{"formula": "amorphous In-Ga-Zn oxide (In:Ga:Zn = 4:2:3)", "case": "O atom (bonded to 1 In, 1 Ga and 2 Zn; 2.94 Å from the defect) at an O vacancy holding one H (charge +1; as H on metal; the missing O was bonded to 1 In, 1 Ga and 1 Zn; nearest metals Ga at 1.8 Å, In at 2.1 Å, Zn at 2.4 Å, In at 3.2 Å and Zn at 3.3 Å)", "xc": "DFT-r2SCAN", "remark": "not checked against measurements; a learned potential made the glass; without the cell's charged background, about 0.2 eV higher per unit of positive charge; with the core hole its sign may differ", "initial-state ΔBE(O 1s) vs. the O mean in the defect-free film [eV]": 0.55, "O 1s binding energy shift in the initial-state approximation, relative to the same atom without the defect [eV]": 0.08}
{"formula": "SiF4 on clean anatase TiO2(101)", "case": "coverage 0.86 per nm², intact", "xc": "r²SCAN+rVV10", "remark": "at best metastable, as a reacted form is lower in r2SCAN+rVV10", "adsorption-induced deformation energy of the surface [eV]": 0.85, "adsorbate strain energy (distortion/interaction analysis) [eV]": 2.77, "interaction energy of the deformed adsorbate and surface [eV]": -4.43, "nonlocal correlation contribution to the adsorption energy (dispersion) [eV]": -0.30, "ΔE_ZPE on adsorption [eV]": 0.04, "highest harmonic wavenumber of the adsorbate [1/cm]": 1002}
{"formula": "InGaZnO4", "sg": "P2/m", "case": "Zn(Ga)-Zn(Ga) complex, Ga and Zn ordered in rows, charge -1, spin 1/2, about Cs symmetry, nucleus: O with 3 Zn at 2.00 to 2.04 Å, with the most spin", "xc": "DFT-HSE06", "¹⁷O A-tensor eigenvalue of smallest magnitude [MHz]": 68.9, "intermediate-magnitude principal value of the ¹⁷O hyperfine tensor [MHz]": 69.1, "¹⁷O A-tensor eigenvalue of largest magnitude [MHz]": -298, "core spin-polarisation contribution to A_iso(¹⁷O) [MHz]": 106}
{"formula": "adsorbate-free m-HfO2(-111)", "case": "reaction Hf(tfac)2* + Htfac(g) → Hf(tfac)3* + H* (on O) (tfac = trifluoroacetylacetonate) at a top Hf atom (originally bonded to 6 O), 1.31 nm² cell", "xc": "HSE06-D3(BJ)//r²SCAN+rVV10", "remark": "not checked against measurements; a state may be metastable; crowded by its periodic images; the last uptake includes an O atom's return to its site", "ΔE of ligand uptake [eV]": -0.08}
{"formula": "Al at the (11-21)[1-100] symmetric tilt grain boundary in hcp Ru", "case": "substituting for Ru, 2.39 solute atoms per nm²", "xc": "PBEsol + Landauer transport", "remark": "the same calculation in r2SCAN missed its lab check on pure metals' clean boundaries; may not be converged", "solute contribution to the specific grain boundary resistance [fΩ m²]": 0.139, "resistance-area product [fΩ m²]": 0.536, "mean probability of electron backscattering at the interface [%]": 45.6, "Landauer conductance per unit area [×10¹⁵ S/m²]": 0.8495}
{"formula": "wz-GaN:Ca,Ge with 16.7% Ca and 16.7% Ge as percentages of all cation sites", "case": "stress-free, one quasi-random Ga32Ca8Ge8N48 cell, uniform polarization reversal through the layered hexagonal structure", "xc": "HSE06 on r²SCAN+rVV10 geometries", "remark": "not checked against measurements", "switching barrier Eb [meV per formula unit]": 405.6}
{"formula": "monoclinic (P21/c) ZrO2 with Gd on 12.5% and Ti on 6.25% of cation sites and compensating vacancies on 3.12% of O sites", "case": "stress-free, one quasi-random Zr26Gd4Ti2O62 cell", "xc": "r²SCAN+rVV10", "remark": "not checked against measurements", "smallest of the three pseudocubic lattice parameters [Å]": 5.171, "length of the middle pseudocubic axis [Å]": 5.256, "length of the longest pseudocubic cell edge [Å]": 5.281}
{"formula": "CHCHC* → CHCC* + H* on the Al-terminated Al3Ti(110) surface", "xc": "r²SCAN+rVV10//rev-vdW-DF2", "remark": "the same calculation in rev-vdW-DF2 missed its lab check; the surface itself rearranges; the saddle is mainly another motion than the bond's breaking", "forward activation barrier from the adsorbed reactant [eV]": 1.38}
{"formula": "zinc-blende Si0.5Ge0.5", "case": "N(Si), an ordered alloy, net spin 1 μB at charge 0 and 0 μB at charge -1, in a metastable form at charge -1", "xc": "DFT-r2SCAN", "remark": "the same atoms are lower as another defect; such barriers missed their lab check, and real ones can be far lower", "classical activation energy for electron capture at charge 0, from the CC diagram [eV]": 0.19, "Eb (Marcus), electron capture, q = 0 [eV]": 0.17, "nonradiative hole capture barrier in the Marcus approximation, charge state -1 before capture [eV]": 2.35}
{"formula": "bulk YF3", "sg": "Pnma", "case": "etch reaction YF3(s) + 3 CH4(g) → Y(CH3)3(g) + 3 HF(g)", "xc": "rev-vdW-DF2//r²SCAN+rVV10", "remark": "only r2SCAN+rVV10 has a lab check's verdict", "total reaction energy per atom removed [eV]": 12.24}
{"formula": "OH-terminated amorphous SiO2 (4.1 OH nm⁻²)", "case": "reaction O-H* + RuO4 → O-RuO3(OH)* at a full inhibitor layer of CF3COOH (bound by CF3COOH + OH* → C2O2F3* + H2O; 3.4 per nm²), less one molecule per cell,, 1.45 nm² cell, gas at 10 Pa", "xc": "transition-state theory on rev-vdW-DF2//r²SCAN+rVV10", "remark": "not checked against measurements; one patch of a glass that a learned potential made; the product can fall back, so it assumes a further step that takes 1 s; the slab has a lower form; with estimated vibrations", "log10 of the net rate per site in s⁻¹ at 150 °C, for this reaction in the absence of competing ones": -22.5, "log10 of the net rate per site in s⁻¹ at 250 °C, for this reaction in the absence of competing ones": -20.6, "log10 of the net rate per site in s⁻¹ at 350 °C, for this reaction in the absence of competing ones": -19.2}
{"formula": "gas-phase ion-pair formation e⁻ + MgCp(NCO) → MgCp⁺ + NCO⁻ + e⁻", "xc": "r²SCAN-D4//ωB97X-D3(BJ)", "remark": "not checked against measurements", "thermochemical onset at 0 K [eV]": 7.97}